Calculated properties

transition-state theory on ωB97M-V//PBE0-D3(BJ) run on gas-phase reaction Hf(iPr)4 → HfH(iPr)3 + propene (remark: not checked against measurements; the saddle lies below the separated products) finished: log10 of the first-order rate coefficient at the high-pressure limit, in s⁻¹, at 200 °C = -0.1, log10 of the first-order rate coefficient at the high-pressure limit, in s⁻¹, at 300 °C = 2.1, log10 of the first-order rate coefficient at the high-pressure limit, in s⁻¹, at 400 °C = 3.7
transition-state theory on ωB97M(2)//PBE0-D3(BJ) run on gas-phase reaction BiH2(iPr) → BiH + C3H8 (remark: not checked against measurements; the products need a change of spin) finished: log10 of the first-order rate coefficient at the high-pressure limit, in s⁻¹, at 200 °C = -2.8, log10 of the first-order rate coefficient at the high-pressure limit, in s⁻¹, at 300 °C = 0.0, log10 of the first-order rate coefficient at the high-pressure limit, in s⁻¹, at 400 °C = 2.0
transition-state theory on r²SCAN-D4//PBE0-D3(BJ) run on gas-phase reaction P(NEt2)3 → P(NHEt)(NEt2)2 + C2H4 (remark: not checked against measurements) finished: log10 of the first-order rate coefficient at the high-pressure limit, in s⁻¹, at 200 °C = -17.2, log10 of the first-order rate coefficient at the high-pressure limit, in s⁻¹, at 300 °C = -11.9, log10 of the first-order rate coefficient at the high-pressure limit, in s⁻¹, at 400 °C = -8.1
transition-state theory on r²SCAN-D4//PBE0-D3(BJ) run on gas-phase reaction SeH(NMe2) → Se + HNMe2 (remark: not checked against measurements; the saddle lies below the separated products; the products need a change of spin) finished: log10 of the first-order rate coefficient at the high-pressure limit, in s⁻¹, at 200 °C = -1.2, log10 of the first-order rate coefficient at the high-pressure limit, in s⁻¹, at 300 °C = 1.3, log10 of the first-order rate coefficient at the high-pressure limit, in s⁻¹, at 400 °C = 3.0
transition-state theory on r²SCAN-D4//PBE0-D3(BJ) run on gas-phase reaction ZrCl3(NHtBu) → ZrCl3(NH2) + Me2C=CH2 (remark: not checked against measurements) finished: log10 of the first-order rate coefficient at the high-pressure limit, in s⁻¹, at 200 °C = -12.1, log10 of the first-order rate coefficient at the high-pressure limit, in s⁻¹, at 300 °C = -7.5, log10 of the first-order rate coefficient at the high-pressure limit, in s⁻¹, at 400 °C = -4.2
transition-state theory on ωB97M(2)//PBE0-D3(BJ) run on the gas-phase reaction Mo(OEt)4 → Mo(OH)(OEt)3 + C2H4 (remark: not checked against measurements) finished: log10 of the first-order rate coefficient at the high-pressure limit, in s⁻¹, at 200 °C = -14.8, log10 of the first-order rate coefficient at the high-pressure limit, in s⁻¹, at 300 °C = -9.8, log10 of the first-order rate coefficient at the high-pressure limit, in s⁻¹, at 400 °C = -6.2
transition-state theory on CCSD(T)//PBE0-D3(BJ) run on gas-phase reaction InH2(NiPr2) → InH3 + iPrN=CMe2 (remark: not checked against measurements) finished: log10 of the first-order rate coefficient at the high-pressure limit, in s⁻¹, at 200 °C = -0.8, log10 of the first-order rate coefficient at the high-pressure limit, in s⁻¹, at 300 °C = 1.7, log10 of the first-order rate coefficient at the high-pressure limit, in s⁻¹, at 400 °C = 3.4
transition-state theory on PBE0-D3(BJ) run on the gas-phase reaction SnMe3(NHMe) → SnHMe3 + HN=CH2 (remark: not checked against measurements) finished: log10 of the first-order rate coefficient at the high-pressure limit, in s⁻¹, at 200 °C = -15.1, log10 of the first-order rate coefficient at the high-pressure limit, in s⁻¹, at 300 °C = -10.1, log10 of the first-order rate coefficient at the high-pressure limit, in s⁻¹, at 400 °C = -6.7
transition-state theory on CCSD(T)//PBE0-D3(BJ) run on gas-phase reaction SiH2(NHtBu)2 → SiH2(NH2)(NHtBu) + Me2C=CH2 (remark: not checked against measurements) finished: log10 of the first-order rate coefficient at the high-pressure limit, in s⁻¹, at 200 °C = -20.7, log10 of the first-order rate coefficient at the high-pressure limit, in s⁻¹, at 300 °C = -14.8, log10 of the first-order rate coefficient at the high-pressure limit, in s⁻¹, at 400 °C = -10.6
transition-state theory on r²SCAN-D4//PBE0-D3(BJ) run on gas-phase reaction Cu(OiPr) → CuH + Me2CO (remark: not checked against measurements) finished: log10 of the first-order rate coefficient at the high-pressure limit, in s⁻¹, at 200 °C = 2.2, log10 of the first-order rate coefficient at the high-pressure limit, in s⁻¹, at 300 °C = 4.2, log10 of the first-order rate coefficient at the high-pressure limit, in s⁻¹, at 400 °C = 5.6
transition-state theory on ωB97M-V//PBE0-D3(BJ) run on the gas-phase reaction BiH2(NHMe) → BiH3 + HN=CH2 (remark: not checked against measurements) finished: log10 of the first-order rate coefficient at the high-pressure limit, in s⁻¹, at 200 °C = -18.6, log10 of the first-order rate coefficient at the high-pressure limit, in s⁻¹, at 300 °C = -13.0, log10 of the first-order rate coefficient at the high-pressure limit, in s⁻¹, at 400 °C = -9.1
transition-state theory on CCSD(T)//PBE0-D3(BJ) run on gas-phase reaction TeH(iBu) → Te + isobutane (remark: not checked against measurements; the products need a change of spin) finished: log10 of the first-order rate coefficient at the high-pressure limit, in s⁻¹, at 200 °C = -4.8, log10 of the first-order rate coefficient at the high-pressure limit, in s⁻¹, at 300 °C = -1.7, log10 of the first-order rate coefficient at the high-pressure limit, in s⁻¹, at 400 °C = 0.5
transition-state theory on PBE0-D3(BJ) run on the gas-phase reaction Ta(OEt)5 → Ta(OH)(OEt)4 + C2H4 (remark: not checked against measurements) finished: log10 of the first-order rate coefficient at the high-pressure limit, in s⁻¹, at 200 °C = -15.0, log10 of the first-order rate coefficient at the high-pressure limit, in s⁻¹, at 300 °C = -10.0, log10 of the first-order rate coefficient at the high-pressure limit, in s⁻¹, at 400 °C = -6.4
transition-state theory on ωB97M-V//PBE0-D3(BJ) run on gas-phase reaction Ca(OiPr)2 → Ca(OH)(OiPr) + propene (remark: not checked against measurements) finished: log10 of the first-order rate coefficient at the high-pressure limit, in s⁻¹, at 200 °C = -16.2, log10 of the first-order rate coefficient at the high-pressure limit, in s⁻¹, at 300 °C = -11.0, log10 of the first-order rate coefficient at the high-pressure limit, in s⁻¹, at 400 °C = -7.4
transition-state theory on CCSD(T)//ωB97M-V run on the gas-phase reaction Hf(OMe)3(OEt) → HfH(OMe)3 + MeCHO (remark: not checked against measurements; the saddle lies below the separated products) finished: log10 of the first-order rate coefficient at the high-pressure limit, in s⁻¹, at 200 °C = -10.5, log10 of the first-order rate coefficient at the high-pressure limit, in s⁻¹, at 300 °C = -6.3, log10 of the first-order rate coefficient at the high-pressure limit, in s⁻¹, at 400 °C = -3.3
transition-state theory on r²SCAN-D4//PBE0-D3(BJ) run on gas-phase reaction P(iPr)3 → PH(iPr)2 + propene (remark: not checked against measurements) finished: log10 of the first-order rate coefficient at the high-pressure limit, in s⁻¹, at 200 °C = -16.8, log10 of the first-order rate coefficient at the high-pressure limit, in s⁻¹, at 300 °C = -11.5, log10 of the first-order rate coefficient at the high-pressure limit, in s⁻¹, at 400 °C = -7.7
transition-state theory on PBE0-D3(BJ)//ωB97M-V run on gas-phase reaction Hf(vinyl)4 → HfH(vinyl)3 + C2H2 (remark: not checked against measurements; the saddle lies below the separated products) finished: log10 of the first-order rate coefficient at the high-pressure limit, in s⁻¹, at 200 °C = -7.3, log10 of the first-order rate coefficient at the high-pressure limit, in s⁻¹, at 300 °C = -3.7, log10 of the first-order rate coefficient at the high-pressure limit, in s⁻¹, at 400 °C = -1.1
transition-state theory on ωB97M-V//PBE0-D3(BJ) run on gas-phase reaction SnCl3(NiPr2) → SnCl3(NHiPr) + propene (remark: not checked against measurements) finished: log10 of the first-order rate coefficient at the high-pressure limit, in s⁻¹, at 200 °C = -19.1, log10 of the first-order rate coefficient at the high-pressure limit, in s⁻¹, at 300 °C = -13.4, log10 of the first-order rate coefficient at the high-pressure limit, in s⁻¹, at 400 °C = -9.4
transition-state theory on r²SCAN-D4//PBE0-D3(BJ) run on gas-phase reaction SiH3(OtBu) → SiH2 + tBuOH (remark: not checked against measurements; the saddle lies below the separated products) finished: log10 of the first-order rate coefficient at the high-pressure limit, in s⁻¹, at 200 °C = -19.8, log10 of the first-order rate coefficient at the high-pressure limit, in s⁻¹, at 300 °C = -13.9, log10 of the first-order rate coefficient at the high-pressure limit, in s⁻¹, at 400 °C = -9.8
transition-state theory on ωB97M-V//PBE0-D3(BJ) run on gas-phase reaction AlH2(iPr) → AlH + C3H8 (remark: not checked against measurements) finished: log10 of the first-order rate coefficient at the high-pressure limit, in s⁻¹, at 200 °C = -14.3, log10 of the first-order rate coefficient at the high-pressure limit, in s⁻¹, at 300 °C = -9.6, log10 of the first-order rate coefficient at the high-pressure limit, in s⁻¹, at 400 °C = -6.2
transition-state theory on CCSD(T)//PBE0-D3(BJ) run on the gas-phase reaction TiCpEt3 → TiCpHEt2 + C2H4 (remark: not checked against measurements) finished: log10 of the first-order rate coefficient at the high-pressure limit, in s⁻¹, at 200 °C = -1.4, log10 of the first-order rate coefficient at the high-pressure limit, in s⁻¹, at 300 °C = 1.1, log10 of the first-order rate coefficient at the high-pressure limit, in s⁻¹, at 400 °C = 2.9
transition-state theory on PBE0-D3(BJ) run on the gas-phase reaction Ti(tBu)(OMe)3 → TiH(OMe)3 + Me2C=CH2 (remark: not checked against measurements) finished: log10 of the first-order rate coefficient at the high-pressure limit, in s⁻¹, at 200 °C = -4.2, log10 of the first-order rate coefficient at the high-pressure limit, in s⁻¹, at 300 °C = -1.1, log10 of the first-order rate coefficient at the high-pressure limit, in s⁻¹, at 400 °C = 1.1
transition-state theory on CCSD(T)//PBE0-D3(BJ) run on gas-phase reaction Si(OMe)3(OiPr) → SiH(OMe)3 + Me2CO (remark: not checked against measurements) finished: log10 of the first-order rate coefficient at the high-pressure limit, in s⁻¹, at 200 °C = -20.7, log10 of the first-order rate coefficient at the high-pressure limit, in s⁻¹, at 300 °C = -14.8, log10 of the first-order rate coefficient at the high-pressure limit, in s⁻¹, at 400 °C = -10.6
transition-state theory on r²SCAN-D4//PBE0-D3(BJ) run on the gas-phase reaction GeH3(NEt2) → GeH2 + HNEt2 (remark: not checked against measurements) finished: log10 of the first-order rate coefficient at the high-pressure limit, in s⁻¹, at 200 °C = -8.2, log10 of the first-order rate coefficient at the high-pressure limit, in s⁻¹, at 300 °C = -4.5, log10 of the first-order rate coefficient at the high-pressure limit, in s⁻¹, at 400 °C = -1.8